DFT results

When cubic ZnCr2Te4 (Fd-3m, cubic) is calculated with r2SCAN+rVV10, the Vzz(Zn) is 0.00 ×10²¹ V/m², the Vzz(Cr) is -1.11 ×10²¹ V/m², the ηQ(Cr) is 0.00, the size of the Cr NMR quadrupolar coupling CQ is 4.03 MHz, the highest nuclear quadrupole resonance frequency of chromium is 2.01 MHz and the Vzz(Te) is 11.3 ×10²¹ V/m².
When Pd12Pt3Zn (P4/mmm) is calculated with DFT-r2SCAN, the Pd 4d projected DOS at the Fermi level (states/eV per Pd atom) is 1.42, the Pt 5d projected DOS at the Fermi level (states/eV per Pt atom) is 1.70 and the Zn 3d projected DOS at the Fermi level (states/eV per Zn atom) is 0.010.
We ran r2SCAN+rVV10 on rhombohedral RaSrBr4 (R-3m, rhombohedral) and found that its average electron effective mass is 0.33 m_e.
We ran r2SCAN+rVV10 on orthorhombic Cs2CaCl3F (Immm, orthorhombic) and found that its average Bader volume of Cs is 37.5 Å^3, its average Bader volume of Ca is 12.6 Å^3, its average Bader volume of Cl is 34.8 Å^3 and its average Bader volume of F is 18.9 Å^3.
We ran DFT-r2SCAN on cubic ZrIrPdIn (F-43m, cubic) and found that its absorption cross section per unit volume of a small sphere in water from 400 to 700 nm is 13 μm²/μm³ and its absorption cross section per unit volume of a small sphere in water from 700 to 1350 nm is 8.4 μm²/μm³.
We ran DFT-r2SCAN on monoclinic Ca2NiZn (P21/m, monoclinic) and found that its width of the hyperbolic frequency range is 0.00 eV and its average imaginary part of the interband relative permittivity (800–2500 nm) is 26.
When triclinic Y12Ge5S28 (P1, triclinic) is calculated with DFT-HSE06, the calculated Eg is 1.9 eV. When Y6Ge2.5S14 (alloy, hexagonal, P63) is measured, the band gap is 1.71 eV.
We ran DFT-r2SCAN on hexagonal Zr2Co12Si7 (P-6, hexagonal) and found that its C11 is 320 GPa, its C12 is 154 GPa, its C13 is 151 GPa, its C33 is 299 GPa and its C44 is 129 GPa.